Calculated properties

* monoclinic K2H4TeO6 (space group C2/c): r2SCAN+rVV10 heat of formation -1.39 eV atom⁻¹